{"compound": "gas-phase reaction Ti(OtBu)4 + NH3 → Ti(NH2)(OtBu)3 + tBuOH", "method": "transition-state theory on r2SCAN-D4//PBE0-D3(BJ)", "remark": "not checked against measurements; the saddle lies below the separated products; the barrier from the reactants' complex may be much higher", "log10 of the rate per molecule in s⁻¹ under 100 Pa of the co-reactant (200 °C)": -5.5, "log10 of the rate per molecule in s⁻¹ under 100 Pa of the co-reactant (300 °C)": -4.2, "log10 of the rate per molecule in s⁻¹ under 100 Pa of the co-reactant (400 °C)": -3.3}
{"compound": "gas-phase reaction Y(OMe)3 + NH3 → Y(NH2)(OMe)2 + MeOH", "method": "transition-state theory on ωB97M-V", "remark": "not checked against measurements; the saddle lies below the separated products; the reactants first form a complex; the barrier from the reactants' complex may be much higher", "log10 of the rate per molecule in s⁻¹ under 100 Pa of the co-reactant (200 °C)": -1.8, "log10 of the rate per molecule in s⁻¹ under 100 Pa of the co-reactant (300 °C)": -0.3, "log10 of the rate per molecule in s⁻¹ under 100 Pa of the co-reactant (400 °C)": 0.8}
{"compound": "gas-phase reaction SiHMe(OEt)2 + NH3 → SiH(NH2)(OEt)2 + CH4", "method": "transition-state theory on ωB97M(2)//PBE0-D3(BJ)", "remark": "not checked against measurements; the barrier from the reactants' complex may be much higher", "log10 of the rate per molecule in s⁻¹ under 100 Pa of the co-reactant (200 °C)": -21.2, "log10 of the rate per molecule in s⁻¹ under 100 Pa of the co-reactant (300 °C)": -17.3, "log10 of the rate per molecule in s⁻¹ under 100 Pa of the co-reactant (400 °C)": -14.5}
{"compound": "gas-phase reaction SnBr4 + H2S → SnBr3(SH) + HBr", "method": "transition-state theory on PBE0-D3(BJ)", "remark": "not checked against measurements; the barrier from the reactants' complex may be much higher", "log10 of the rate per molecule in s⁻¹ under 100 Pa of the co-reactant (200 °C)": -4.4, "log10 of the rate per molecule in s⁻¹ under 100 Pa of the co-reactant (300 °C)": -3.0, "log10 of the rate per molecule in s⁻¹ under 100 Pa of the co-reactant (400 °C)": -2.1}